According to DFT-r2SCAN, WRuRhIr (No. 47) has a colour CIELAB (L*) of 86, a colour CIELAB (a*) of 1, a colour CIELAB (b*) of 1 and a colour CIELAB (C*) of 1.
According to DFT-HSE06, C12H11Cl3N3Ru (P-1) has a sizes of the largest moments within atomic spheres (Ru) of 0.62 μB.
At the r²SCAN shifted to the HSE06 gap level, Ca2ScPuN4 (P2/m) shows a refractive index at long wavelengths of 2.73, an electronic permittivity of 7.46, a refractive index at 589 nm of 3.14, a birefringence at long wavelengths of 0.450, a birefringence at 589 nm of 0.714 and an onset of direct absorption at 1 per μm of 1.89 eV.
At the DFT-r2SCAN level, Sr₃In₂F₁₂ (No. 127) shows a bulk over shear modulus of 3.26, a longitudinal sound speed of 4.45 km/s, a transverse sound speed of 2.08 km/s, a mean sound speed of 2.34 km/s, a Debye temperature of 294 K and a minimum lattice thermal conductivity of 0.85 W/(m K).